Within HSE06, CaLaHOCl2 [P4/nmm, no. 129] is found to have a theoretical E_g (direct) of 5.08 eV. Y3Al3V2O12 [Ia-3d, no. 230] was studied in r2SCAN, where its formation energy per atom equals -3.4 eV atom⁻¹. Within r2SCAN, SrSiO3 [P-1] is found to have a total magnetic moment per atom of 0.0 Bohr magnetons per atom. Be2ClF7 [Cc] was studied in the Bethe-Salpeter equation for an X-ray absorption spectrum (on r²SCAN's bands), where its X-ray absorption cross section at the first maximum of the chlorine K edge from the Bethe–Salpeter equation equals 1.33 Mb. Zr3BeB3N [R3m, no. 160] (spin-orbit: if heavy) was studied in r2SCAN, where its ρ(300 K) for 8 nm × 8 nm wire (r2SCAN, SOC-corrected where applicable) equals 41.3 micro-ohm cm. Within r2SCAN, the AlB2-type TiB2 (11-22) surface [P6/mmm, no. 191] is found to have a surface energy of 3.4 J m⁻². Within r2SCAN, Ag2MnTeO6 [P-31c] is found to have a total magnetic moment per atom of 0.0 Bohr magnetons per atom. rhombohedral BiFeO3 [R3c] was studied in r²SCAN+U+rVV10, with HSE06's ε∞, where its highest piezoelectric coupling k² for thickness-longitudinal vibration equals 28.4 %, its g_33,max equals 92.4 mV m/N, its highest thin-film figure of merit for energy harvesting (e31,f²/ε) equals 37.3 GPa and its k²_max (thickness-shear mode) equals 43.3 %.